- HfO4Zr [Pc], pair made of an oxygen monovacancy and a scandium-on-hafnium substitution, O position, neighbour shell 2 Hf + 1 Zr averaging 2.11 Å, spin moment 1 μB at q = -2, 0 μB at q = -3, metastable at q = -2: HISS + one-dimensional multiphonon theory with HSE06 coupling (remark: the pair isn't bound at some charges; depends on where the coupling is taken; such values missed their lab check badly, and real capture can be far faster) direct multiphonon capture cross-section at 300 K (electron capture at charge -2) 2.2e-17 cm²
- beta-Ga2O3, pair made of an oxygen monovacancy and a carbon-on-oxygen substitution, 3-fold Ga-coordinated O site (mean distance 1.91 Å) and 4-fold Ga-coordinated O site (mean distance 2.01 Å), total magnetic moment 0 μB for q = 0 and 1 μB for q = -1: HISS + one-dimensional multiphonon theory with HSE06 coupling (remark: one charge is never the lowest (negative U); one vibration describes it poorly; such values missed their lab check badly, and real capture can be far faster) direct multiphonon capture cross-section at 300 K (electron capture at charge 0) 2.8e-19 cm²
- monoclinic HfO2 [P21/c], pair made of an oxygen monovacancy and a strontium-on-hafnium substitution, O site, CN = 3 (Hf), d_avg = 2.08 Å, M = 0 μB (q = 0), 1 μB (q = -1): r2SCAN + one-dimensional multiphonon theory with HSE06 coupling (remark: such values missed their lab check badly, and real capture can be far faster) direct multiphonon capture cross-section at 300 K (electron capture at charge 0) 8.2e-15 cm²
- α-Al2O3 [R-3c], interstitial silver atom, total magnetic moment 1 μB for q = +2 and 0 μB for q = +1: HSE06 + one-dimensional multiphonon theory (remark: the same atoms are lower as another defect; from an extrapolated curve; other routes probably dominate; depends on where the coupling is taken; such values missed their lab check badly, and real capture can be far faster) direct multiphonon capture cross-section at 300 K (hole capture at charge +1) 3.1e-22 cm², direct multiphonon capture cross-section at 150 K (hole capture at charge +1) 3.6e-23 cm², direct multiphonon capture cross-section at 450 K (hole capture at charge +1) 9.3e-22 cm², direct multiphonon capture coefficient at 300 K (hole capture at charge +1) 2.4e-15 cm³/s, activation energy of the capture cross-section near 300 K (hole capture at charge +1) 0.07 eV
- diamond cubic Si [Fd-3m], Zn on Si's site next to interstitial Cr, net spin 3 μB at charge +1 and 4 μB at charge 0: HISS + one-dimensional multiphonon theory with HSE06 coupling (remark: other routes probably dominate; depends on where the coupling is taken; such values missed their lab check badly, and real capture can be far faster) direct multiphonon capture cross-section at 300 K (hole capture at charge 0) 2e-19 cm²
- zincite (OZn), iridium-on-zinc substitution, total magnetic moment 0 μB for q = +3 and 1 μB for q = +2: HSE06 + one-dimensional multiphonon theory (remark: from an extrapolated curve; other routes probably dominate; such values missed their lab check badly, and real capture can be far faster) direct multiphonon capture cross-section at 300 K (electron capture at charge +3) 2.1e-16 cm², direct multiphonon capture cross-section at 150 K (electron capture at charge +3) 1.6e-16 cm², direct multiphonon capture cross-section at 450 K (electron capture at charge +3) 2.5e-16 cm², direct multiphonon capture coefficient at 300 K (electron capture at charge +3) 5e-09 cm³/s, activation energy of the capture cross-section near 300 K (electron capture at charge +3) 0.01 eV
- diamond-cubic Ge [Fd-3m], Al on Ge's site next to N on Ge's site, net spin 1 μB at charge -1 and 0 μB at charge -2: HISS + one-dimensional multiphonon theory with HSE06 coupling (remark: one charge is never the lowest (negative U); from an extrapolated curve; other routes probably dominate; such values missed their lab check badly, and real capture can be far faster) direct multiphonon capture cross-section at 300 K (hole capture at charge -2) 2.4e-15 cm²
- α-quartz SiO2 [P3221], F on O's site next to S on O's site, net spin 1 μB at charge 0 and 0 μB at charge -1, in a metastable form at charge -1: HISS + one-dimensional multiphonon theory with HSE06 coupling (remark: one charge is never the lowest (negative U); one vibration describes it poorly; depends on where the coupling is taken; such values missed their lab check badly, and real capture can be far faster) direct multiphonon capture cross-section at 300 K (electron capture at charge 0) 1.8e-14 cm²